Simulation summary

- rhombohedral VTaF<sub>7</sub> (space group R3): r2SCAN+U D<sub>calc</sub> 5.02 g/cc, formation energy with respect to competing phases 30 meV per atom
- monoclinic Ac<sub>2</sub>SrTe<sub>4</sub> (space group C2/m): r2SCAN+rVV10 D<sub>calc</sub> 5.73 g/cc, formation energy with respect to competing phases 89 meV per atom, cohesion energy 4.67 eV per atom
- cubic Al<sub>4</sub>NiZnO<sub>8</sub> (space group F-43m): r2SCAN+U D<sub>calc</sub> 4.52 g/cc, formation energy with respect to competing phases 31 meV per atom
- cubic Fe<sub>5</sub>Zr (space group F-43m): r2SCAN D<sub>calc</sub> 7.57 g/cc, formation energy with respect to competing phases -9 meV per atom, cohesion energy 4.95 eV per atom, N(E<sub>F</sub>) 0.39 per eV per atom
- orthorhombic Be<sub>3</sub>Ti<sub>3</sub>ZrSi<sub>3</sub> (space group Amm2): r2SCAN D<sub>calc</sub> 4.20 g/cc, formation energy with respect to competing phases 34 meV per atom, cohesion energy 5.15 eV per atom, N(E<sub>F</sub>) 0.44 per eV per atom
- MnBr2 (space group P-3m1): r2SCAN+U D<sub>calc</sub> 4.17 g/cc [experiment: density = 4.38 g/cm³ (given as specific gravity)]
- tetragonal ZrSr<sub>2</sub>GeO<sub>6</sub> (space group I4/m): r2SCAN D<sub>calc</sub> 5.82 g/cc, formation energy with respect to competing phases 3 meV per atom, cohesion energy 6.07 eV per atom
- tetragonal CrCd<sub>3</sub>Te<sub>4</sub> (space group I-42m): r2SCAN D<sub>calc</sub> 5.48 g/cc, formation energy with respect to competing phases 96 meV per atom, cohesion energy 2.40 eV per atom, N(E<sub>F</sub>) 0.56 per eV per atom